formula & space group & functional & remark & theoretical bandgap [eV] \\
\hline
Dy$_2$PtAl$_6$Si$_4$ & R-3m & r2SCAN meta-GGA & 4f levels left out & 0.00 \\